{"compound": "amorphous HfO2 with 6.7 OH groups/nm²", "system": "Hf atom (bonded to 4 I, and to 2 O of the surface) of intact adsorbed HfI4, surface concentration Γ = 0.84 nm⁻²", "method": "r²SCAN ΔSCF on r²SCAN+rVV10 geometries", "remark": "its lab check passed, but had no case like this; one small patch, and a learned potential made the glass; less sure for a transition metal in a compound", "EB(Hf 4f7/2) − EB(substrate Hf 4f7/2) [eV]": 0.86, "initial-state contribution to the Hf 4f7/2 core-level shift relative to the substrate peak [eV]": 1.25, "final-state (screening) contribution to the Hf 4f7/2 binding energy shift from the substrate line [eV]": -0.39}